Simulation summary

Crystal	Space group	Case	Functional	Result
Hg3Zn2SeTe4	Imm2, #44	neutral Se antisite on the Te site (site 4 of 4), 30-atom cell	HSE	computed widest DOS gap near the Fermi level EF 0.485 eV; computed gap between the highest occupied and lowest unoccupied levels 0.485 eV
CrTiTaC3	Cm, #8	-	PBEsol+DMFT	max. long-lived d moment (PM state) 0.728 Bohr magnetons; max. d-shell μ_inst 1.998 Bohr magnetons